We ran HSE06 on a selenium-for-tellurium substitution (next to 4 Hg) in orthorhombic MgCd2Hg2Te5 (F222, #22) (site fraction 1/15) and found that its calculated width of the largest electronic gap close to EF is 0.992 eV and its calculated gap between the highest occupied and lowest unoccupied levels is 0.992 eV.

We ran HSE06 on a neutral oxygen vacancy defect (site 2 of 3) in orthorhombic Sr2Zn3O5 (Immm, #71) (50-atom simulation cell) and found that its calculated width of the largest electronic gap close to EF is 1.098 eV and its calculated gap between the highest occupied and lowest unoccupied levels is 1.098 eV.

We ran HSE06 on triclinic K2LiAgTiS4 (P1, #1) (remark: doubtful: it includes the strain energy of another functional's geometry) and found that its energy relative to the composition-weighted average of K2Ag2TiS4 and K2Li2TiS4 in their P1 forms is 6.119 meV/atom.

We ran PET-OMat-S (machine-learned potential) on a neutral Sc interstitial in Sc8N5 (R-3m) (52-atom cell, Sc-rich) and found that its defect formation energy is 4.93 eV.

When monoclinic Zr2GaSeS3 (C2/m, #12) is calculated with PET-OMat-S (machine-learned potential), the GH is 20.37 GPa, the E_VRH is 51.04 GPa, the highest Γ-point phonon frequency of the simulation cell is 318.6 cm⁻¹, the energy relative to the composition-weighted average of Zr2GaSe4 and Zr2GaS4 in their P2/m forms is 2.446 meV/atom, the Poisson's ratio from the Hill-averaged bulk and shear moduli is 0.253 and the longitudinal sound velocity vl (polycrystalline) is 3.869 km s⁻¹.

When tetragonal MgYGe (I4/mmm, #139) is calculated with r2SCAN, the unit-cell parameter a is 4.183 angstrom and the lattice parameter c is 15.26 angstrom.

We ran PBEsol on a (10-10)-oriented hexagonal ScPd6Sn2 surface (P-62m, #189) (d_slab = 6.5 Å) and found that its surface energy per unit area is 1.30 J m-2.

When the (010) surface of TiNb2Mo6 (P-1) (13.3 Å film) is calculated with LDA, the N(E) within ~0.2 eV of EF is 0.830 states/eV per atom.

When hexagonal HfAuAl (P63/mmc, #194) is calculated with PET-OMat-S (machine-learned potential), the volume is 18.1 Å^3/atom.

When a (11-20)-oriented rhombohedral BaPd2Ga surface (R-3m, #166) (d_slab = 4.4 Å) is calculated with r2SCAN+SOC, the workfunction is 3.55 eV.

As measured, HgSe (F-43m) has an ionisation energy of 5.8 eV (photoelectric threshold). When a (100)-oriented orthorhombic mercury selenide surface (Pmn21, #31) (d_slab = 15.8 Å) is calculated with mTASK, the ionisation energy is 5.09 eV.

When the (100) surface of Y4ZnGa3 (Imm2) (4.0 Å film) is calculated with BEEF-vdW (remark: doubtful: it includes the strain energy of another functional's geometry), the surface energy per unit area is 1.21 J m-2.

When orthorhombic CaPdAs2 (Cmcm, #63) is calculated with HSE06, the N(E) within ~0.2 eV of EF is 0.285 states/eV per atom.

When monoclinic LaRhSn2 (C2/m, #12) is calculated with r2SCAN, the unit-cell parameter a is 17.87 angstrom, the b lattice parameter is 9.697 angstrom and the lattice parameter c is 4.684 angstrom.

We ran LDA on Cs2OsO4 (I-42m) (remark: doubtful: it includes the strain energy of another functional's geometry) and found that its formation enthalpy is -1.57 eV/atom.

When monoclinic Cd2ZnTe3 (Cc, #9) is calculated with r2SCAN, the volume is 32.8 Å^3/atom.

We ran HSE06 on monoclinic CaH2PbO2Br2 (Cm, #8) and found that its calculated min. direct gap is 4.307 eV.

We ran MACE-MPA-0 (machine-learned potential) on the (010) surface of Ni6GaAl5 (Cmmm) (18.3 Å film) and found that its surface energy per unit area is 1.53 J m-2.

We ran PBEsol on tetragonal Zr5RuCo4 (P4/mmm, #123) and found that its θD^el is 321.6 K and its spin polarization P close to the Fermi level is 9.10 %.

When a neutral P-on-Sb antisite (site 2 of 4) in GaAl2PSb2 (P1) (24-atom cell) is calculated with PBEsol, the calculated width of the largest electronic gap close to EF is 0.304 eV and the calculated gap between the highest occupied and lowest unoccupied levels is 0.304 eV.

We ran r2SCAN on a (010)-oriented monoclinic Ge3SiC surface (Cm, #8) (d_slab = 5.5 Å) and found that its ionisation energy is 4.73 eV.

We ran PBEsol on a neutral germanium vacancy defect in tetragonal YTiGe (I4/mmm, #139) (30-atom simulation cell) and found that its N(E) within ~0.4 eV of EF is 1.216 states/eV per atom, its spin polarization P close to the Fermi level is -2.58 %, its net spin magnetization integrated over the cell is 9.909 μ_B and its largest local spin magnetic moment μ_spin is 0.569 μ_B.

When a tin-for-sulfur substitution (site 1 of 2) in 4H-zinc sulfide (P63mc, #186) (site fraction 1/16) is calculated with PBEsol (remark: doubtful: the moment doesn't fit the electron count, so bands are partly filled on this k-mesh), the net spin magnetization integrated over the cell is 0.625 μ_B and the largest local spin magnetic moment μ_spin is 0.112 μ_B.

When hexagonal CaPtGa (P-6m2, #187) is calculated with PBEsol, the elastic tensor component C13 is 50.45 GPa, the elastic tensor component C33 is 57.85 GPa, the elastic tensor component C44 is 30.57 GPa, the Poisson's ratio from the Hill-averaged bulk and shear moduli is 0.357, the longitudinal sound velocity vl (polycrystalline) is 3.562 km s⁻¹ and the transverse elastic wave velocity in the polycrystal is 1.677 km s⁻¹.